Formula	Space group	Method	Remark	E_mix (ref. MgSiP2 and BeSiP2, both I-42d) [meV atom⁻¹]
Be1 Mg1 P4 Si2	I-4	r2SCAN	doubtful: the cell and its end members may not have kept one structure	52.94